Simulation summary

[MS-B86bl] CaAuAl (space group P4/nmm, tetragonal), (100) surface, 10.7 Å film: density of states within about 0.2 eV of the Fermi energy = 0.590 states/eV per atom
[LDA+U] TmCo2Ge2 (space group I4/mmm): density of states within about 0.2 eV of the Fermi energy = 1.249 states/eV per atom, spin polarization P close to the Fermi level = -49.95 %, maximum site-projected spin moment = 1.799 Bohr magnetons
[PBEsol+SOC] PuRu (space group Pm-3m, cubic), (110) surface, 9.4 Å film (remark: doubtful): density of states within about 0.2 eV of the Fermi energy = 2.645 states/eV per atom, maximum site-projected spin moment = 4.649 Bohr magnetons, max. abs. orbital moment on a single atom = 2.251 Bohr magnetons
[PBEsol+SOC] Ti₆Ga₂C (space group Fm-3m, cubic): density of states within about 0.2 eV of the Fermi energy = 1.210 states/eV per atom, maximum site-projected spin moment = 0.235 Bohr magnetons, max. abs. orbital moment on a single atom = 0.003 Bohr magnetons
[r2SCAN] PdNi4, (110) film, about 8 Å thick ({210} on the underlying cubic axes), with Co for the outermost Ni: density of states within about 0.2 eV of the Fermi energy = 1.084 states/eV per atom, spin polarization P close to the Fermi level = -70.60 %, maximum site-projected spin moment = 2.177 Bohr magnetons
[PBEsol] BaMnFeAs2 (space group I-4m2) (remark: doubtful): density of states within about 0.2 eV of the Fermi energy = 0.626 states/eV per atom, spin polarization P close to the Fermi level = 35.19 %, Voigt–Reuss–Hill shear modulus = 37.46 GPa, Young's modulus E in the Hill approximation = 91.03 GPa, C11 = 100.4 GPa, C12 = 15.94 GPa
[PBEsol] CoCu₃In₆ (space group P3m1, trigonal), (11-20) surface, 8.9 Å film (remark: doubtful): density of states within about 0.2 eV of the Fermi energy = 0.402 states/eV per atom
[r2SCAN] YSc₂Pd₄Zn (space group R-3m, rhombohedral), (11-20) surface, 4.6 Å film: density of states within about 0.2 eV of the Fermi energy = 0.622 states/eV per atom